DFT results

Q: What does r2SCAN+rVV10 give for a (102)-oriented tetragonal CsKTe surface (P4/nmm, no. 129)?
A: The surface energy γ is 0.29 J/m^2.